Calculated properties

harmonic transition-state theory on optB88-vdW//rev-vdW-DF2 predicts that the reaction Si2Cl6* → SiCl2SiCl3* + Cl* on Si-terminated NbSi2(10-12) precovered with 13.7 F per nm² (1.53 nm² cell) (remark: the same calculation in rev-vdW-DF2 missed its lab check on clean surfaces' barriers; the surface itself rearranges; may include a further rebuilding of the surface; may be too fast, as any rise to the separated fragments isn't counted) has a log10 of the forward rate constant in s⁻¹ at 200 °C of -9.6, a log10 of the forward rate constant in s⁻¹ at 300 °C of -5.8, a log10 of the forward rate constant in s⁻¹ at 400 °C of -3.2 and a log10 of the probability of reaction per impinging gas molecule at 300 °C, provided the layer does not block it of -16.5.
r2SCAN+rVV10 predicts that a free-standing (111) film of 5 cation layers cut from rhombohedral (R3) HfO2 (indexed on a 5.1 × 5.1 × 5.1 Å cell, with 2 × (O replaced by NH) on each face per 44 Å² cell, faces named by its polarization as cut) (remark: not checked against measurements; the film left that phase as it relaxed, and what it became depends on the search; sensitive to the arrangement of H; the k-mesh can miss a band edge) has an ionisation energy EI on the P+ side of 5.57 eV, an E_vac − E_VBM at the negative polar surface of 5.58 eV, an electron affinity (positive polarization face) of 1.53 eV, a depth of the conduction band minimum below the vacuum level of the negative polar face of 1.53 eV and a calculated energy band gap (counting any surface states) of 4.04 eV.